First-principles data

amorphous InGaZnO4 of low density (5.53 g/cm³), In atom (bonded to 5 O; to 6 O without the defect; 2.58 Å from the defect) at an O vacancy holding one H (charge -1; as H on metal; the missing O was bonded to 3 In and 1 Ga; nearest metals Ga at 1.9 Å, In at 2.6 Å, In at 2.7 Å, In at 3.1 Å and Ga at 3.2 Å); r2SCAN meta-GGA (remark: not checked against measurements; a learned potential made the glass; metals trap two of the electrons, and in HSE06 such forms are almost never as stable as charge +1; includes a lasting rearrangement of the glass; without the cell's charged background, about 0.2 eV higher per unit of positive charge; with the core hole its sign may differ); In 1s XPS binding energy shift (initial-state approximation) referenced to the mean of all In sites in the defect-free film: 0.11 eV; initial-state In 1s core-level shift (CLS) from the same atom's binding energy in the pristine structure: 0.08 eV